With r²SCAN+rVV10, we obtain for the GaAl3AsSb3(11-20) surface (space group R3m) (slab thickness = 6.5 Å) an EA of 4.9 eV.
Calculations on the ordered Ga0.25Al0.75N(11-20) surface (space group P3m1) (slab thickness = 6.3 Å) with PBE+D4 yield an EA of 3.3 eV.
With PBEsol, we obtain for the GaBO2S(0 1 0) surface (space group Ima2) (slab thickness = 13.5 Å) an EA of 5.1 eV.
Calculations on the AlBP2(0 1 0) surface (space group Cm) (slab thickness = 6.6 Å) with PBEsol yield an EA of 4.4 eV.